First-principles data

PtTe4 in P4/m by r²SCAN+rVV10 → theoretical density 8.35 g cm⁻³, energy of cohesion 3.31 eV per atom, density of states at the Fermi energy 0.595 per eV per atom
ScNb3O6 in P6_322 by DFT (r2SCAN) → cell volume per atom 12 A^3/atom
SrIr2O4 in P2_1/m, (101) surface plane by DFT (r2SCAN) → E_surf 1.0 J m⁻²
LaZnSi3 in I4mm by DFT (PBEsol) → modulus of rigidity 27 GPa, E-modulus 74 GPa
SbF in R-3m by HSE06 with spin-orbit coupling → HSE06 band gap including spin–orbit coupling 0.04 eV, HSE06 topological band gap 0.04 eV
RbKHfTaON3 in Pbca by hybrid DFT (HSE06) → computed minimum direct band gap 3.25 eV
Ba2CeS4 in Pbam, (001) surface plane by r²SCAN+rVV10 → E_surf 0.7 J m⁻²
TiNbB4 in Immm by DFT (r2SCAN) → r2SCAN electron-phonon resistivity at 300 K in the lowest-resistivity direction 5.62 μΩ cm
ZnMnO3 in R-3, temperature: 300 by r²SCAN+U → r2SCAN+U BTE 4ph share of heat-carrying phonon scattering at T = 300 K 12.0 %, r2SCAN+U BTE phonon MFP at 50% thermal conductivity accumulation at 300 K 56.4 nm
LiPr4Ga12 in Im-3m by DFT (r2SCAN) → theoretical density 6.66 g cm⁻³, energy relative to competing phases 100 meV atom⁻¹, density of states at the Fermi energy 0.48 per eV per atom
Ag2AuGe5P6 in I-42m, temperature: 900, bands: hse06, carriers: electrons, doping: 19 by strained cells' stresses (r²SCAN+rVV10) → P-wave modulus (AMSET input) 138 GPa
LiZnAlS3 in Cc by r²SCAN, for one domain at 0 K → magnitude of the longitudinal piezoelectric coefficient d33 along c 3.7 pC/N
BaSnGeSbAs in Pmm2 by hybrid DFT (HSE06) → cell volume per atom 32 A^3/atom
ordered HgGa2Ge0.5Si0.5P4 in Pm, temperature: 300, grain: 50 by hybrid DFT (HSE06) → lattice part of the thermal conductivity parallel to c at 300 K (Boltzmann transport theory, HSE06 hybrid DFT) 11.30 W/m·K, bulk-normalised phonon thermal conductivity κph/κph,bulk at grain size d = 50 nm and T = 300 K (HSE06) 23 %
LiScTi2O6 in R-3 by PBE0 → ΔHf -3.1 eV per atom
BaZn2Sb2 in Pnma by HSE06+D3 → magnetic moment per atom 0.0 μ_B/atom